{"compound": "Ba-doped tetragonal (P42/nmc) Hf0.5Zr0.5O2 with Ba on 6.25% of cation sites and compensating vacancies on 3.12% of O sites", "system": "Hf15Zr15Ba2O62 SQS supercell, one configuration, matched to the polar phase's (001) plane at -2% biaxial strain, own lowest-energy orientation", "method": "PBEsol", "remark": "not checked against measurements; the tetragonal cell is distorted, and is tetragonal only on average", "ε_∞ (mean)": 5.26}
{"compound": "tetragonal (P42/nmc) ZrO2 with Ta on 12.5% of the cation sites and N on 6.25% of the anion sites", "system": "stress-free, one quasi-random Zr28Ta4O60N4 cell", "method": "r²SCAN+rVV10", "remark": "not checked against measurements", "ε_∞ (mean)": 5.34}